Calculated properties

With DFT-HSE06, we obtain for TiV3Rh2Pt2 (Fmmm, no. 69) a computed electronic band gap of 0.00 eV.
With vdW-DF2, we obtain for In2TeS4 (C2/m, no. 12) a computed electronic band gap of 0.68 eV.
Calculations on CoSn2 (I4/mcm) with DFT-PBEsol yield a computed electronic band gap of 0.00 eV.
Calculations on ZrPd8 (I4/mmm, no. 139) with DFT-HSE06 yield a computed electronic band gap of 0.00 eV.
With PBEsol+D3(BJ), we obtain for Ag2ZnPbS4 (I-4, no. 82) a computed electronic band gap of 0.00 eV.
Calculations on CdZn3SeTeS2 (Pmm2, no. 25) with DD-RSH-CAM yield a computed electronic band gap of 2.14 eV.
Calculations on HfPdGeSi (Pmn21, no. 31) with HSE12 yield a computed electronic band gap of 0.00 eV.
With DD-RSH-CAM, we obtain for solid hydrogen peroxide (HO) (P41212, no. 92) (under 2 GPa) a computed electronic band gap of 11.07 eV.
With DFT-HSE06, we obtain for InGeGaSe3 (Fmm2, no. 42) a computed electronic band gap of 0.00 eV.
Calculations on Cd2ZnS2Te (Imm2, no. 44) with SCAN0 yield a computed electronic band gap of 2.23 eV.
With DFT-r2SCAN, we obtain for ScFeO3 (R-3c) (remark: doubtful) a computed electronic band gap of 0.27 eV.
With DD-RSH-CAM, we obtain for Sr3Ga3Ge2SbO14 (P321, no. 150) (biaxially strained by +3% in the (0001) plane) a computed electronic band gap of 6.91 eV.
Calculations on ScGaAl2N4 (P4mm, no. 99) with DFT-HSE06 yield a computed electronic band gap of 1.90 eV.
With HISS+SOC, we obtain for SrNiGe2 (R-3m, no. 166) a computed electronic band gap of 0.00 eV.
Calculations on Ba2Mn4PbGe3 (Amm2, no. 38) with DFT-r2SCAN (remark: doubtful: it relaxed to a cell whose proportions differ from the given one's by over 8%) yield a computed electronic band gap of 0.00 eV.
Measurements on YScO3 (phase not stated) find a band gap of 5.8 eV (film, co-sputtered on Ge). With GW (G0W0 from r²SCAN), we obtain for YScO3 (P21/m, no. 11) a computed electronic band gap of 5.80 eV.